Simulation summary

Task: estimate the optB88-vdW result for a 2D sheet of Sb2Se3 (two layers, parallel, Se over Sb).
Answer: bilayer binding energy 0.339 J/m^2

Q: What does DFT (PBE) give for HfTiZr2N4 in P2/m, monoclinic (2 + 2 superlattice)?
A: The density of states within about 0.4 eV of the Fermi energy is 0.362 states/eV per atom.